Calculated properties

Ti2AsPSe8 (C2/m) by LDA (remark: doubtful: it includes the strain energy of another functional's geometry) -> ΔE_mix vs. P2/m TiAsSe4 and P2/m TiPSe4 1.974 meV per atom